Within optB88-vdW on rev-vdW-DF2 geometries, an ordered monolayer of the alcohol C18H38O (R-OH → RO* + ½ H2, R = octadecyl) on clean Co(0001) (2-molecule cell, 5.44 molecules/nm²) (remark: this kind of calculation missed its lab check; such changes were mostly too negative; noisy by about 0.05 eV) is found to have a work function shift ΔΦ on coating of -1.99 eV.